{"formula": "MoTi (100) surface", "sg": "Cmmm", "case": "10.9 Å slab", "xc": "EAM (force field)", "surface energy [J/m²]": 2.02}